According to r2SCAN+rVV10, vacancy-compensated, anion-doped Pca2₁ HfO2 with N on 3.12% of anion sites and 1.56% of O sites empty (lattice-matched to the (111) plane of the polar phase at +2% biaxial strain, in its own lowest-energy orientation, Hf32O61N2 supercell) has a mean Hf charge state from Bader partitioning, positive for electron loss of 2.72 e, a mean O charge state from Bader partitioning, positive for electron loss of -1.37 e and a mean N charge state from Bader partitioning, positive for electron loss of -1.74 e.